Computed values

## Sc2HfGaC (P4/mmm)
DFT-r2SCAN results
450 nm reflectance: 55 %
550 nm reflectance: 51 %
633 nm reflectance: 48 %
650 nm reflectance: 48 %